Calculated properties

We ran r²SCAN on Ba3SrMg2Si4O14 [Cm] (+1% [010] uniaxial strain) and found that its strain energy per atom is 0.519 meV per atom and its tension-positive uniaxial stress is 1.297 GPa. We ran r²SCAN on B20 cobalt monosilicide [P213] (biaxially strained by +3% in the (110) plane, cell otherwise fixed) and found that its calculated band gap is 0.00 eV. When AlAsSe [P21/m] is calculated with rev-vdW-DF2, the atomic volume is 26.4 Å^3/atom. We ran r²SCAN on Pb3ZnS4 [P4/mmm] (at the lattice parameters of Pb3CdS4) and found that its calculated band gap is 0.66 eV. When NpCo2Si2 [I4/mmm] is calculated with GGA-PBEsol (remark: not the ground state), the net magnetization is 0.75 μ_B/atom. We ran DD-r2SCANH on C6F4Br2 [P21/c] (on the lattice of C6F4I2) and found that its calculated direct band gap is 6.506 eV. We ran GGA-PBEsol on Fe6PtPd [C2/m] (ordered P4/mmm structure) and found that its DOS within ~0.4 eV of EF is 1.189 states/eV per atom, its spin polarization ratio near the Fermi energy is -36.59 % and its maximum local spin moment is 2.671 μ_B. We ran HSEsol on Hf9Cd3CN2 [P-3m1] and found that its calculated band gap is 0.00 eV. When CaFeNiSi2 [I-4m2] is calculated with GGA-PBEsol, the atomic volume is 14.7 Å^3/atom. We ran GGA-PBEsol on LaNiO6Cl [P312] (remark: not the ground state; doubtful) and found that its direction-averaged hole mass mh (harmonic mean) is 4.359 m_0. We ran GAM on HfAu4Cd [C2/m] and found that its E_form is -0.19 eV per atom. We ran GGA-PBEsol on FeCuAl [P4/nmm] (90° spiral spin structure) and found that its average nearest-neighbor distance ⟨dNN⟩ is 2.473 angstrom. We ran PET-OMat-S (machine-learned potential) on Ba4Mg8SnBiAs6 [I-42m] and found that its lowest zone-centre optic mode frequency (negative when imaginary) is 33.69 1/cm. We ran SevenNet-l3i5 (machine-learned potential) on Cu2STe [R3m] and found that its atomic volume is 21.1 Å^3/atom. When K2InScI6 [R3] is calculated with HSE, the atomic volume is 45.7 Å^3/atom. When Y2SiGe [Amm2] is calculated with LDA (VWN), the DOS within ~0.2 eV of EF is 0.518 states/eV per atom and the average Fermi velocity is 4.344 10⁵ m/s. We ran HSE on CdMgSeTe [Pmn21] (at the lattice parameters of HgMgSeTe) and found that its calculated band gap is 1.90 eV. We ran BEEF-vdW on Ge3SeTe2 [Pmmn] and found that its direction-averaged hole mass mh (harmonic mean) is 0.182 m_0. We ran GGA-PBEsol on Ta3Ni2 [I4/mmm] and found that its lowest zone-centre optic mode frequency (negative when imaginary) is 102.8 1/cm. When Sc3NiZn2 [P4/mmm] is calculated with r2SCAN-L, the DOS within ~0.2 eV of EF is 0.722 states/eV per atom. When Pt3AgCd2 [P4/mmm] is calculated with r²SCAN, the DOS within ~0.2 eV of EF is 0.310 states/eV per atom. We ran GW (G₀W₀@PBEsol) on cubic zinc(II) selenide and found that its calculated band gap is 2.36 eV. In the lab, it shows a band gap of 2.58 eV (sphalerite, at Γ). When S2As2O9 [P21/c] (P = 0.5 GPa) is calculated with HSE12 (remark: doubtful: the result may have an error that comes from the set-up or the analysis), the effective mass of electrons is 1.56 m_0. When Ca3CoO [Pm-3m] (spins up-up-down) is calculated with optPBE-vdW, the net magnetization is 0.07 μ_B/atom. When Rh3IrAl4 [P4/mmm] is calculated with SevenNet-0 (machine-learned potential), the VRH shear modulus G is 47.45 GPa, the Young's modulus (Voigt–Reuss–Hill average) is 132.4 GPa, the C11 is 253.0 GPa, the C12 is 190.1 GPa, the C13 is 188.5 GPa and the C33 is 254.6 GPa. When CoBi2O6 [P-31m] is calculated with HSE (remark: doubtful: it includes the strain energy of another functional's geometry), the E_form is -0.82 eV per atom. We ran HSE on NbMoCdC [P-3m1] and found that its calculated band gap is 0.00 eV. We ran GGA-PBEsol on NbFeIr2 [P4/mmm] and found that its DOS within ~0.2 eV of EF is 0.729 states/eV per atom, its average Fermi velocity is 4.238 10⁵ m/s, its spin polarization ratio near the Fermi energy is -36.20 %, its VRH shear modulus G is 173.9 GPa, its Young's modulus (Voigt–Reuss–Hill average) is 434.7 GPa and its C11 is 434.4 GPa. When MoAl4 [I4/m] is calculated with HSE, the E_form is -0.25 eV per atom. We ran GGA-PBEsol on Mn2Fe3Co5 [P4/mmm] and found that its DOS within ~0.2 eV of EF is 1.381 states/eV per atom, its VRH shear modulus G is 147.3 GPa, its Young's modulus (Voigt–Reuss–Hill average) is 358.0 GPa, its C11 is 473.2 GPa, its C12 is 17.58 GPa and its C13 is 139.5 GPa. When Zr2AgNi3In2 [P-4m2] is calculated with r²SCAN, the calculated density is 8.817 g/cm³, the average nearest-neighbor distance ⟨dNN⟩ is 2.735 angstrom, the cell length a is 4.487 angstrom, the cell parameter along the c axis is 6.510 angstrom and the avg. NN distance at the Ag site (8 neighbors) is 2.822 angstrom. We ran r2SCAN+D3(BJ) on C16H30Si2 [P-1] (P = 1.5 GPa) (remark: doubtful: two programs disagree under rVV10) and found that its direction-averaged hole mass mh (harmonic mean) is 2.565 m_0.